Calculated properties

Formula & Case & Theory & Remark & Result \\
\hline
SnSSe(S-Sn-Se)/ZrSe₂, halfway between AbC AbC and AbC BcA, SnSSe on top and its atoms listed from the bottom & sites lettered from the bottom, anions in capitals, strained to a common lattice & optB86b-vdW & not checked against measurements; rough, as the gap is nearly or fully closed; sensitive to the choice of valence shells & energy relative to AbC AbC stacking 31.21 meV per unit cell; interlayer spacing between the facing atomic planes 3.075 Å \\
parallel bilayer of CdI2-type ZnBr2 on PtSe2 in AbC CaB stacking & sites lettered from the bottom, anions in capitals, strained to a common lattice & DFT-LDA & not checked against measurements & energy relative to AbC AbC stacking 56.19 meV per unit cell; interlayer spacing between the facing atomic planes 3.736 Å; electrostatic potential step (vacuum above minus below) 107.2 mV \\
a bilayer of ZrSSe (Se-Zr-S from the bottom) on HfSe2 in AbC CaB stacking & sites lettered from the bottom, anions in capitals, strained to a common lattice & optB86b-vdW & not checked against measurements; sensitive to the choice of valence shells & energy relative to AbC AbC stacking 88.92 meV per unit cell; interlayer spacing between the facing atomic planes 3.615 Å \\
heterobilayer of HfSSe over HfS₂, stacked AbC CaB, with atomic planes Se, Hf, S from the bottom up in the upper layer & sites lettered from the bottom, anions in capitals, strained to a common lattice & DFT-LDA & not checked against measurements & energy relative to AbC AbC stacking 77.29 meV per unit cell; interlayer spacing between the facing atomic planes 3.458 Å; electrostatic potential step (vacuum above minus below) 83.7 mV \\
AbC BcA-stacked parallel bilayer of PbCl₂ with the CdI₂ layer structure & sites lettered from the bottom, anions in capitals & rev-vdW-DF2 & not checked against measurements & energy relative to AbC AbC stacking -14.39 meV per unit cell; interlayer spacing between the facing atomic planes 2.665 Å; interlayer shear mode of rigid layers 18.8 cm-1; interlayer breathing mode of rigid layers 25.7 cm-1 \\
SnSSe (Se-Sn-S from the top) on PtSe₂ in the AbC BcA stacking & sites lettered from the bottom, anions in capitals, strained to a common lattice & rev-vdW-DF2 & not checked against measurements; sensitive to the choice of valence shells & energy relative to AbC AbC stacking 13.94 meV per unit cell; interlayer spacing between the facing atomic planes 2.879 Å \\
parallel bilayer of CdI2-type CaBr2 with its upper layer shifted 7/12 of the cell's long diagonal from AbC CaB stacking & sites lettered from the bottom, anions in capitals, AbC AbC is at 1/3 & r2SCAN+rVV10 & not checked against measurements & energy relative to AbC AbC stacking 6.68 meV per unit cell; interlayer spacing between the facing atomic planes 3.239 Å \\
ZrSSe (Se-Zr-S from the top) on PtSe₂ in the AbC BcA stacking & sites lettered from the bottom, anions in capitals, strained to a common lattice & HSE06-D3(BJ) on r2SCAN+rVV10 geometries & not checked against measurements; sensitive to the layer spacing, which this method didn't relax & energy relative to AbC AbC stacking 32.92 meV per unit cell \\
parallel bilayer of MgBr2 in AbC CaB stacking & sites lettered from the bottom, anions in capitals & DFT-LDA & not checked against measurements & energy relative to AbC AbC stacking 42.07 meV per unit cell; interlayer spacing between the facing atomic planes 3.755 Å \\
a parallel bilayer of CdI2-type ZnBr2 on HfSe2 in AbC CaB stacking & sites lettered from the bottom, anions in capitals, strained to a common lattice & HSE06-D3(BJ) on r2SCAN+rVV10 geometries & not checked against measurements; sensitive to the layer spacing, which this method didn't relax & energy relative to AbC AbC stacking 95.32 meV per unit cell \\
HfSSe (S-Hf-Se from the top) on ZrS₂ in the AbC BcA stacking & sites lettered from the bottom, anions in capitals, strained to a common lattice & rev-vdW-DF2 & not checked against measurements; sensitive to the choice of valence shells & energy relative to AbC AbC stacking 30.12 meV per unit cell; interlayer spacing between the facing atomic planes 3.126 Å \\
a bilayer of SnSSe (S-Sn-Se from the bottom) on SnS2 in AbC BcA stacking & sites lettered from the bottom, anions in capitals, strained to a common lattice & r2SCAN+rVV10 & not checked against measurements & energy relative to AbC AbC stacking 9.90 meV per unit cell; interlayer spacing between the facing atomic planes 3.109 Å; electrostatic potential step (vacuum above minus below) 303.0 mV; interlayer shear mode of rigid layers 15.9 cm-1; interlayer breathing mode of rigid layers 30.0 cm-1; electron transfer from the lower layer to the upper 0.02 ×10¹² cm⁻² \\